Formula; Space group; System; Functional; Remark; Result
FePt2; I41/amd; -; PBEsol; not the ground state; net magnetic moment 0.0 μB per atom
RbKC2; P-1; -; HSE06; -; energy relative to the Pmmn order 19.27 meV/atom
BaSr4SnS6; C2/m; -; r2SCAN; -; "lattice constant a 7.446 Å; lattice constant b 12.94 Å; lattice constant c 7.442 Å; density 3.925 g/cm³; mean distance to the nearest neighbour 2.990 Å; β of the conventional cell 109.5 °"
Mo2Al3; I4/mmm; ε_biax = +2.4% in the (001) plane; r2SCAN; -; "density of states within about 0.2 eV of the Fermi level 0.446 states/eV per atom; energy relative to the unstrained cell 12.45 meV/atom; mean in-plane stress, positive in tension 5.657 GPa"
LaYO3; P-6m2; +1.6% biaxial strain in the (0001) plane; LDA; -; "hole mass (harmonic mean over directions) 1.558 m_e; energy relative to the unstrained cell 6.421 meV/atom; mean in-plane stress, positive in tension 3.358 GPa"
WSn4S8Se2; P3m1; -; OFR2; -; density of states within about 0.4 eV of the Fermi level 0.161 states/eV per atom
FeCu3; Cmcm; -; PBEsol; -; net magnetic moment 0.0 μB per atom
MgBe4SSe4; R3m; +2% biaxial strain in the (10-10) plane; PBEsol; -; mean electron effective mass 0.38 electron masses
tetrafluoroethylene (C2F4); P21/c; external pressure of 4 GPa; BLYP+D3(BJ); -; volume 10 Å³ per atom
PbSnHg2Se4; R3m; -; PET-OMat-S (machine-learned potential); -; formation energy -0.3 eV per atom
CoRh6Pd; P4/mmm; -; PBEsol; -; formation energy 0.1 eV per atom
Cs2Sc2Bi2S; I4/mmm; -; r2SCAN; doubtful: it includes the strain energy of another functional's geometry; formation energy -1.2 eV per atom
Ta2RuPt; Cmmm; -; SevenNet-0 (machine-learned potential); -; volume 16 Å³ per atom
VZr2SSe5; Cm; -; HSE06+D3(BJ); -; largest spin moment on one atom 1.716 μB
C10H4Cl4N2O2; C2/c; external pressure of 4.5 GPa; rVV10; without LO-TO splitting; highest zone-center phonon frequency 3147 cm⁻¹
Mn2Au3; I4/mmm; -; vdW-DF-cx; -; "density of states within about 0.2 eV of the Fermi level 0.440 states/eV per atom; spin polarisation near the Fermi level -29.54 %; largest spin moment on one atom 3.827 μB"